Calculated properties

HSE06-D3(BJ)//r2SCAN+rVV10 gives the etch step (*Si)3Si• + SF6(g) → (*Si)3SiF + SF5(g) (the dangling bond taking F from SF6) on Si(111), with one H on each top Si atom (1.15 nm² cell) (remark: its k-points omit Γ, so the gap may be too wide) an E<sub>LUMO</sub> of the reacted slab (E<sub>vac</sub> = 0, any gas product removed) of -3.66 eV.